r²SCAN with semicore states predicts that an O atom (bonded to 1 In and 3 Zn at 1.91 to 2.13 Å) in amorphous In-Zn-O with In:Zn = 1:3 (defect-free, melt-quenched sample 6) (remark: such values missed their lab check; a learned potential made the glass) has a ¹⁷O quadrupole coupling constant (C_Q) of 1.73 MHz.
HISS gives V_O in amorphous In-Si-O (In:Si = 14:1 at. ratio) (mean of the values at the individual sites) (remark: a learned potential made the glass; not checked against measurements) a lowest single-hop barrier, charge +2, vacancy moving of 0.53 eV.
HSE06 hybrid DFT gives a Si–Al defect pair (Si(Ge)–Al(Ge)) in α-quartz GeO2 (charge 0, spin 1/2, about C1 symmetry, nucleus: O with 1 Ge at 1.82 Å and 1 Al at 1.87 Å, with the most spin) (remark: HSE06, which gave the structure, may spread the hole too far) a ¹⁷O isotropic hyperfine coupling constant of -47.1 MHz, an electron–nuclear dipolar coupling constant T for ¹⁷O (A∥ = A_iso + 2T) of -122 MHz, a CQ(¹⁷O) of -12.3 MHz, a quadrupole asymmetry parameter of 0.80, a net spin within the atom's Voronoi cell of 0.814 electrons and a s contribution to the site's PAW-sphere spin magnetisation of 0.012 electrons.
RPBE on PBEsol geometries predicts that substitutional Hf (W site) at the 1/2⟨111⟩ dislocation of screw character in W (space group Im-3m) (b = 1/2⟨111⟩, line direction ⟨111⟩, defect spacing of 8.2 Å along the line) (remark: the same calculation in r2SCAN missed its lab check) has a defect–dislocation interaction energy, with attraction counted as positive of 0.10 eV.
RPBE predicts that diffusion of the pair of substitutional P and a vacancy on Ni sites along the Σ7 (321)[-111] symmetric tilt grain boundary in CsCl-type NiAl (remark: not checked against measurements) has a ΔE_seg (reference: same defect in bulk NiAl, negative = segregation favored) of -1.32 eV.
LAK on r²SCAN geometries gives an O atom (bonded to 2 Ga and 2 Zn; 3.23 Å from the defect) at interstitial H (charge -1; as H on metal; nearest metals Zn at 1.6 Å, Zn at 2.2 Å, Zn at 2.4 Å, Zn at 2.8 Å and Ga at 2.8 Å) in amorphous Ga-Zn-O with Ga:Zn = 1:1 (remark: such values missed their lab check; a learned potential made the glass; usually not the lowest form at this charge; includes a lasting rearrangement of the glass) a ¹⁷O quadrupole coupling constant (C_Q) of -1.91 MHz.
r²SCAN+rVV10 on rescaled rev-vdW-DF2 geometries predicts that F/Rh(110) (F at 1.6 at./nm², strongest binding site) (remark: the same calculation in rev-vdW-DF2 missed its lab check on pure metals) has an E_ads (F, ref. HF − ½ H2 gas), negative if exothermic of -0.37 eV.
optB88-vdW//rev-vdW-DF2 predicts that Ni(tmeda)Cl2* + AlH(CH3)2* → Ni(tmeda)Cl* + AlH(CH3)2Cl* on the Al-terminated Ni2Al3(10-11) surface (tmeda: tetramethylethylenediamine) (remark: this method puts whole depositions too far uphill) has a ΔE of reaction with adsorbates at infinite separation of -0.45 eV.
ωB97M-V/SMD//B3LYP-D4 gives the aqueous cleavage of the Si-O bond of Si-OH at a corner of the cube Si8O12, whose other corners bear H (a cluster model of SiO2) by water (helped by H3PO4) (3 additional explicit water molecules, 1 M etchant, associative mechanism) (remark: this method missed its lab check; a structure keeps a stray imaginary mode) a Gibbs energy of the addition intermediate at 25 °C measured from the isolated reactants of 61.4 kJ mol⁻¹.
optB88-vdW//rev-vdW-DF2 gives Al(CH3)3 adsorbed on Ru(10-15) precovered with 5.9 Al per nm² (1.35 nm² cell) (remark: the same calculation in rev-vdW-DF2 missed its lab check on clean surfaces; an adsorbed state may be short-lived; it may split as it lands) a binding energy to the surface (negative if bound) of -1.82 eV.
HSE06-D3(BJ) on r²SCAN+rVV10 geometries predicts that an antiparallel bilayer of CdI2-type ZnBr2 on GaSe midway between AbbA BaC and AbbA CbA stacking (sites labeled bottom to top, uppercase for anions and lowercase for cations, strained to the same lattice parameter) (remark: not checked against measurements) has an electrostatic potential offset between vacuum plateaus (top minus bottom) of 63.1 mV.
r²SCAN on HSE06 geometries predicts that a W–La defect pair (W(Hf)–La(Hf)) in monoclinic HfO2 (charge -1, spin 1, about C1 symmetry, nucleus: W with 7 O at 1.97 to 2.21 Å, part of the defect and with the most spin) (remark: transition-metal guests' couplings missed their lab check; the orbital term is left out, and may be large; the isotropic part lacks core polarization; in a test radical the isotropic part was over 25% off the all-electron value) has an axial hyperfine parameter b for ¹⁸³W (with A∥ = a + 2b) of -8.47 MHz.
HSE06 hybrid DFT gives Ge on P's site in InAlP2 (space group P-4m2) (remark: not checked against measurements) a zero-phonon transition energy for electron capture by the q = 0 defect of 1.61 eV, a relaxation energy E_rel (electron capture, initial charge 0) of 0.30 eV, an average phonon energy for electron capture in charge state 0 of 29 meV, a lower limit of the Huang-Rhys parameter for electron capture at q = 0 of 10.3, a classical electron capture barrier ΔEb (initial charge 0) of 1.43 eV and a vertical emission energy for radiative electron capture by the 0 state of 1.31 eV.
LAK on r²SCAN geometries gives an O atom (bonded to 3 In at 2.03 to 2.10 Å) in amorphous In-Ga-Zn oxide (In:Ga:Zn = 10:1:1) (defect-free, quenched sample 7) (remark: such values missed their lab check; a learned potential made the glass; the sign means little, as η is near 1) a ¹⁷O quadrupole coupling constant (C_Q) of 3.72 MHz.
r²SCAN with semicore states gives a Ga atom (bonded to 4 O at 1.81 to 1.89 Å) (the higher in coupling of 2 such) in a-In–Ga–Zn–O with cation ratio In:Ga:Zn = 1:4:1 (defect-free, melt-quenched sample 8) (remark: such values missed their lab check; a learned potential made the glass) a NQCC C_Q for Ga-71 of -17.9 MHz.
rev-vdW-DF2 with spin-orbit coupling predicts that a 6-layer stack of BN in Ab Bc Ab Bc Ca Ab stacking (sites lettered from the bottom, anions in capitals) (remark: not checked against measurements) has a difference in mean electrostatic potential at the atomic sites (layer 2 minus layer 1, counted from the bottom) of 157.1 mV, a difference in mean electrostatic potential at the atomic sites (layer 3 minus layer 2, counted from the bottom) of -128.8 mV, a difference in mean electrostatic potential at the atomic sites (layer 4 minus layer 3, counted from the bottom) of 136.5 mV, a difference in mean electrostatic potential at the atomic sites (layer 5 minus layer 4, counted from the bottom) of 139.9 mV and a difference in mean electrostatic potential at the atomic sites (layer 6 minus layer 5, counted from the bottom) of 108.0 mV.